DFT results

| Compound | Space group | System | Theory | Remark | Result |
|---|---|---|---|---|---|
| aqueous oxidation of the Si-H bond of Si(OSiH3)(SiH3)2-H (a cluster model of silicon's native oxide) by H2O2 | - | 1 M etchant, +3 explicit H2O, multi-step oxidation | r²SCAN-D4/SMD//B3LYP-D4 | this method missed its lab check; the change with temperature is unreliable | log10 of the Eyring rate per bond in s⁻¹ (80 °C, 1 mol/L of etchant) 0.0 |
| bare copper(111) | - | reaction Hf(NMe2)4 → Hf(NMe2)3* + NMe2* (Hf(NMe2)4 = tetrakis(dimethylamido)hafnium) at a full inhibitor layer of benzotriazole (bound by benzotriazole → C6H4N3* + ½ H2; 4.7 per nm²), less one molecule per cell,, cell footprint 1.48 nm², gas pressure set to 10 Pa | transition-state theory on optB88-vdW//r²SCAN+rVV10 | not checked against measurements; from a constrained structure, not a true saddle; the inhibitors move aside, over an unknown barrier; with estimated vibrations | log10 of the rate constant of the reaction from the adsorbed state in s⁻¹ (250 °C) -18.5 |
| an isolated pair of neutral V and Cr atoms | - | lowest electronic state found, spin-unrestricted | scalar-relativistic r²SCAN | - | net number of unpaired spins (0.25 Å apart) 1; net number of unpaired spins (0.3 Å apart) 1; net number of unpaired spins (0.35 Å apart) 3; net number of unpaired spins (0.4 Å apart) 3; net number of unpaired spins (0.45 Å apart) 3; net number of unpaired spins (0.5 Å apart) 3 |
| Ni_i in amorphous Si<sub>3</sub>N<sub>4</sub> | - | total charge +1, E<sub>F</sub> halfway between the band edges, sample mean over cells with the metal at each cell's lowest-energy site | r²SCAN | not checked against measurements; a learned potential made the glass; the guest binds to a flaw of the glass in some cells | solution energy (against bulk Ni) 1.36 eV; solution energy (against a free Ni atom) -3.23 eV |
| amorphous InGaZnO4 (cooled at 3 K/ps) | - | Ga atom (with a share of the trapped electrons; neighbours O at 1.87, 1.89 and 1.93 Å; nearest metal In at 2.67 Å; 3.57 Å from the defect) at interstitial H (charge -1; as a hydroxyl; nearest metals Ga at 2.4 Å, In at 2.5 Å, Zn at 2.6 Å, In at 2.6 Å and Ga at 3.5 Å) | r²SCAN | a learned potential made the glass; metals trap two of the electrons, and in HSE06 such forms are almost never as stable as charge +1; includes a lasting rearrangement of the glass | gain of s electrons in the atom's sphere (relative to the same atom without the defect) 0.09 |
| fluorinated silica glass (SiOF) at 7 at.% F (simulated as Si<sub>36</sub>F<sub>8</sub>O<sub>68</sub>) | - | reaction Si-O + HF → Si-F + H-O of one molecule with one Si-O bond, one bond picked for low TS energy, r = 1.62 Å, attacked Si coordination: 1 F + 3 O, leaving O coordination: 2 Si, angle at leaving atom: 122° | transition-state theory on r²SCAN+rVV10 | not checked against measurements; the glass is a bond-switching model; may be several orders of magnitude too high; the attacked bond doesn't fully break; no tunnelling or back reaction | log10 of the rate constant in s⁻¹ (once the molecule is beside the bond, 25 °C) -3.6; log10 of the rate per bond in s⁻¹ (in equilibrium with the gas at 1 bar, 25 °C) -4.0 |
| reactant complex of the gas-phase reaction Al(CH3CH(CH3)O)(CH3)2 + SiH3NHSiH3 → Al(N(SiH3)2)(CH3)2 + CH3CH(CH3)OH | - | singlet; second reactant: a molecular model of an imide bridge; surface modeled: silicon nitride | r²SCAN-D4//ωB97X-D3(BJ) | not checked against measurements | enthalpy at 298 K relative to the separated reactants -71.6 kJ/mol |
| amorphous indium gallium oxide with an atomic In:Ga ratio of 1:5 | - | In atom (neighbours O at 2.08, 2.10, 2.27 and 2.46 Å; H at 2.19 Å; nearest metal Ga at 2.67 Å; 1.89 Å from the defect) at an O vacancy holding one H (charge 0; as H on metal; the missing O was bonded to 1 In and 2 Ga; nearest metals In at 1.9 Å, Ga at 2.0 Å, Ga at 2.3 Å, Ga at 3.2 Å and Ga at 3.6 Å) | r²SCAN | a learned potential made the glass; this form is never the stable one in HSE06 | net s spin on the atom (in its PAW sphere) 0.080 electrons; net p spin on the atom (in its PAW sphere) 0.063 electrons; net d spin on the atom (in its PAW sphere) 0.012 electrons |
| Ni2Al3 | P-3m1 | randomly placed Ni vacancies, 6.0 per 100 lattice sites, or 15% of the Ni sites, atoms at rest, averaged over directions | PBEsol + Kubo-Greenwood | not checked against measurements | residual resistivity 32.5 μΩ cm; residual resistivity per defect concentration 5.4 μΩ cm per % of sites |
| amorphous multicomponent oxide with In, Ga and Zn cations in a mole ratio of 10:1:1 | - | O atom (bonded to 4 In at 2.08 to 2.37 Å), defect-free, melt-quenched sample 3 | r²SCAN with semicore states | such values missed their lab check; a learned potential made the glass; the sign means little, as η is near 1 | quadrupole coupling C_Q of ¹⁷O 2.66 MHz |
| a-Al<sub>2</sub>O<sub>3</sub> (7.2 OH/nm²) | - | reaction C5HF6O2* + H2 → Hhfac + H* at a full inhibitor layer of hexafluoroacetylacetone (enol) (bound by Hhfac + OH* → C5HO2F6* + H2O; 2.7 per nm²), 1.11 nm² surface unit cell | r²SCAN+rVV10 | one patch of a glass that a learned potential made; the slab has a lower form | H-O distance at the transition state (a bond that the reaction forms) 1.21 Å; H-Al distance at the transition state (a bond that the reaction forms) 1.67 Å; H-H distance at the transition state (a bond that the reaction breaks) 0.97 Å; O-Al distance at the transition state (a bond that the reaction breaks) 3.16 Å; lower bound on the transition state's imaginary frequency 140 cm-1; zero-point correction to the transition-state energy (relative to the separated reactants) 0.17 eV |
| GaN (wurtzite), Mg content 4.17% and Ge content 4.17% of cation sites | - | zero pressure, one Ga<sub>44</sub>Mg<sub>2</sub>Ge<sub>2</sub>N<sub>48</sub> SQS, single-domain state | r²SCAN+rVV10 | not checked against measurements | elastic constant C11 357 GPa; elastic constant C12 134 GPa; elastic constant C13 97 GPa; elastic constant C33 392 GPa; elastic constant C44 95 GPa |
| wurtzite AlN | - | H<sub>i</sub>-N<sub>i</sub> associate, charge -2, Cs symmetry, local vibrational mode: the highest of 4 | r²SCAN | - | harmonic wavenumber 1812 cm-1; harmonic wavenumber (72-site cell, one k-point) 1811 cm-1; harmonic wavenumber (D in place of the defect's H) 1297 cm-1 |
| Si<sub>2</sub>H<sub>6</sub>(ad) → SiH<sub>3</sub>SiH<sub>2</sub>(ad) + H(ad) on Ni/Si-terminated NiSi(111) precovered with 2.6 × 10¹⁴ Si atoms/cm² | - | 1.16 nm² surface supercell | r²SCAN+rVV10//rev-vdW-DF2 | the same calculation in rev-vdW-DF2 missed its lab check on clean surfaces' barriers; it binds differently on the clean surface; the clean surface's value is doubtful | energy of the transition state less that on the clean surface, both relative to the gas 0.54 eV |
| first intermediate in the aqueous cleavage of the Si-O bond of Si(OSiH3)2(OCH3)-OSiH3 (a cluster model of SiO2) by water (helped by H3PO4) | - | 3 further explicit waters, etchant at 1 mol/L, associative path; at this point: adduct | B3LYP-D4/C-PCM | - | Si-O distance (bond to the leaving group) 1.724 Å |
| ZrN | Fm-3m | Pt on Zr's site at the coherent twin boundary through the cations on (111) | PBEsol on r²SCAN geometries | not checked against measurements; the reference site may not be converged; a lower structure may be missing | segregation energy (on the site nearest the fault plane, negative if bound) -0.203 eV |
| CH<sub>3</sub>C(CH<sub>3</sub>)N on N-terminated ε-TaN(10-11) | - | - | optB88-vdW//rev-vdW-DF2 | the same calculation in rev-vdW-DF2 missed its lab check | formation energy (against CH4(g), NH3(g) and H2(g)) 0.57 eV |
| gas-phase reaction Hf(OH)2 → Hf(OH) + OH | - | - | a collision-limit estimate on CCSD(T)//PBE0-D3(BJ) | not checked against measurements; spin-orbit coupling is treated only roughly | log10 of an upper bound on the high-pressure rate constant in s⁻¹ (200 °C) -44.7; log10 of an upper bound on the high-pressure rate constant in s⁻¹ (300 °C) -33.8; log10 of an upper bound on the high-pressure rate constant in s⁻¹ (400 °C) -26.2 |
| Mo native oxide, modeled as a-MoO<sub>3</sub> with 4.1 OH/nm² | - | reaction C2H5O* → C2H4O + H* at a full inhibitor layer of ethanol (bound by EtOH + OH* → C2H5O* + H2O; 3.4 per nm²), 1.46 nm² surface unit cell | transition-state theory on HSE06-D3(BJ)//r²SCAN+rVV10 | r2SCAN+rVV10 missed its lab check on layers' densities and losses; an upper limit; from a constrained structure, not a true saddle; one patch of a glass that a learned potential made; with estimated vibrations | Arrhenius activation energy of the forward reaction (250 °C) 1.18 eV; log10 of the rate constant of the forward reaction in s⁻¹ (250 °C) 2.1 |
| loss of SiH<sub>3</sub> from Bi(SiH<sub>3</sub>)<sub>2</sub> to give Bi(SiH<sub>3</sub>) in the gas phase | - | - | r²SCAN-D4//ωB97X-D3(BJ) | not checked against measurements | bond dissociation energy at 0 K 1.86 eV |
| MeNH2 adsorbed on bare C54-TiSi2(001) | - | molecular adsorbate, areal density 0.64 nm⁻² | rev-vdW-DF2 | the thin slab distorts; the surface is metastable, as it has a lower form | shortest bond from adsorbate N to surface Ti 2.25 Å |
| wurtzite-structure GaN with 16.7% of its cation sites occupied by Y | - | (0001) film, -1% epitaxial strain, one Ga<sub>40</sub>Y<sub>8</sub>N<sub>48</sub> SQS supercell, single-domain state | GGA-PBEsol | not checked against measurements | piezoelectric constant e33 1.11 C/m²; piezoelectric constant e31 -0.63 C/m²; piezoelectric constant e15 -0.41 C/m²; piezoelectric constant e31,f of a clamped film -1.07 C/m² |
| gaseous [La(NEtMe)3]2 | - | - | PBE0-D3(BJ) | - | dipole moment 1.02 D; HOMO energy -5.18 eV; theoretical HOMO-LUMO gap 4.65 eV; zero-point energy 1713.6 kJ/mol; standard entropy at 298 K 1025 J/(mol K); harmonic wavenumber of the strongest infrared band 2928 cm-1 |
| clean Si(001)-2×1 | - | reaction B2H6(g) → BH3* + BH3* (dissociative adsorption; the two halves go to opposite ends of two neighbouring dimers) at whichever two nearby dimer atoms give the lowest path (bare Si and bare Si), 2.36 nm² cell | HSE06-D3(BJ)//r²SCAN+rVV10 | not checked against measurements | adsorption energy before reaction (negative if bound) -0.49 eV; reaction energy (from the separated reactants to the product) -1.12 eV; reaction energy (from the separated reactants to the product, at the best site found) -1.31 eV |
| single oxygen vacancy with an added NH unit near the amorphous Al<sub>2</sub>O<sub>3</sub>/amorphous InGaZnO<sub>4</sub> heterointerface | - | a-Al<sub>2</sub>O<sub>3</sub> side of interface 1, d = 0.6 Å | HSE | one site in one model; a lower structure may be missing; the passivant doesn't stay bonded at the defect; not checked against measurements | passivation reaction energy (negative if exothermic) exchanging atoms with N2 molecules and H2 molecules (Fermi level at mid-gap of amorphous InGaZnO4) 2.49 eV; passivation reaction energy (negative if exothermic) from NH3, releasing H2 (Fermi level at mid-gap of amorphous InGaZnO4) 3.60 eV |
| Al3Sc | Pm-3m | free-standing 1.84 nm thick (100) film, 9 atomic layers, both faces Al-terminated | r²SCAN | - | density of states at the Fermi level 0.243 states/(eV atom) |
| bare TiN(100) surface | - | reaction SiMe3(NMe2) → C5H14NSi* + H* (by C-H scission, with the H going to the surface's N; SiMe3(NMe2) = (dimethylamino)trimethylsilane), 1.16 nm² surface unit cell | r²SCAN+rVV10 | not checked against measurements | reaction energy (from the separated reactants to the adsorbed products) -0.25 eV |
| CHC* dissociation into CH* and C* on Mo(321) | - | - | rev-vdW-DF2 | not checked against measurements | reaction energy (each species adsorbed separately) 0.28 eV |
| monoclinic (P21/c) Hf0.5Zr0.5O2 with S on 3.12% of the anion sites | - | σ = 0, single SQS configuration, Hf<sub>16</sub>Zr<sub>16</sub>O<sub>62</sub>S<sub>2</sub> | r²SCAN+rVV10 | not checked against measurements | energy relative to the polar Pca21 phase -47.3 meV per formula unit |
| am-In<sub>2</sub>O<sub>3</sub> | - | O atom (bonded to 4 In at 2.11 to 2.29 Å), defect-free, melt-quenched sample 3 | LAK on r²SCAN geometries | such values missed their lab check; a learned potential made the glass; the sign means little, as η is near 1 | quadrupole coupling C_Q of ¹⁷O 2.69 MHz |
| isolated Pt atom on a suspended pristine 1H-MoSe<sub>2</sub> monolayer | - | - | HSE06+rVV10 on r²SCAN+rVV10 geometries | the same calculation in r2SCAN+rVV10 missed its lab check | binding energy (at its deepest site, against the free atom, positive if bound) 2.83 eV |
| H/Ge(100)-(2×1) with H-Ge-Ge-H dimers | - | etch step (*Ge)2(*GeH)GeF + HF(g) + HF(g) → (*Ge)2GeF2 + *GeH2 + HF(g) (HF breaking the Ge-Ge dimer bond, with a second HF as the proton's relay), 1.28 nm² supercell | HSE06-D3(BJ)//r²SCAN+rVV10 with a ωB97M-V cluster correction | r2SCAN+rVV10 missed its lab check on barriers; a higher saddle may lie on the way | activation barrier (from the adsorbed state) 1.79 eV; transition-state energy (relative to the separated reactants) 0.93 eV; reverse barrier (from the adsorbed products) 1.97 eV |